DFT results

CsCNO(100) surface [Pnma], slab thickness = 11.7 Å / vdW-DF-cx (remark: doubtful: it includes the strain energy of another functional's geometry) / surface energy 0.2 J/m2
B2NP [R3m], (11-20) surface, 8.7 Å film / PET-OMAD-S (machine-learned potential) / surface energy 0.7 J/m2
NiAl4 [I4/m], (110) surface, 17.3 Å film / PBE+D2 (remark: doubtful: it includes the strain energy of another functional's geometry) / surface energy 1.1 J/m2
NbWMo [Fmm2], (010) surface, 6.8 Å film / DFT-PBEsol / surface energy 3.2 J/m2